Simulation summary

monoclinic YInN2 (P2_1/m) (ε_biax = -1.5% in the (010) plane) was studied in HSE06@PBE, where its computed minimum direct band gap equals 1.840 eV.
A sheet of TiMoSe2Te2 (on the lattice of WMoSe2Te2) was studied in r2SCAN meta-GGA, where its WF equals 4.67 eV.